Task: estimate the MACE-MPA-0 (machine-learned potential) result for AuNiSn (P4/nmm).
Answer: volume per atom 17.8 A^3/atom

Task: estimate the r²SCAN result for CaLiSn (I4/mmm).
Answer: volume per atom 26.0 A^3/atom

Task: estimate the HSE06 result for Si5C (P-6m2).
Answer: volume per atom 16.6 A^3/atom

Q: What does LDA give for In4NSb3 (Amm2)?
A: The volume per atom is 28.2 A^3/atom.

Task: estimate the PBEsol result for Be2Zn3CdSe2Te4 (C2) (under uniaxial strain of +1% in the [100] direction).
Answer: volume per atom 25.0 A^3/atom

Task: estimate the PET-OMAD-S (machine-learned potential) result for CaCu2Al3 (P6/mmm).
Answer: volume per atom 16.7 A^3/atom

Q: What does r²SCAN+rVV10 give for Y2AlGaO4S2 (I4mm)?
A: The volume per atom is 14.9 A^3/atom.

Task: estimate the r²SCAN+D3(BJ) result for NaGaSTe (P-3m1).
Answer: volume per atom 26.2 A^3/atom

Task: estimate the MS2 result for ScW2Al4 (I4/mmm).
Answer: volume per atom 16.3 A^3/atom

Q: What does vdW-DF give for LiPtIn2 (Fm-3m)?
A: The volume per atom is 19.3 A^3/atom.

Q: What does PBEsol give for V6N (P-31m)?
A: The volume per atom is 12.1 A^3/atom.

Q: What does HSE06 give for VCrPt4 (Pmmm) (remark: doubtful)?
A: The volume per atom is 14.9 A^3/atom.